Calculated properties

α-cristobalite SiO2(101) with 4.9 single silanols per nm², band of the Si-O stretch of OH bonded to Ru and Si (mixed with the C-C stretch of CH2 bonded to two C; 2 modes per cell) at the reacting site after the step Ru(chd)(CO)3 → Ru(chd)(CO)2* + CO (chd = 1,3-cyclohexadiene), 1.6 nm² cell by rev-vdW-DF2 (remark: such values missed their lab check in r2SCAN+rVV10; the product may have lower forms) -> intensity-weighted band centre (harmonic) 860 cm^-1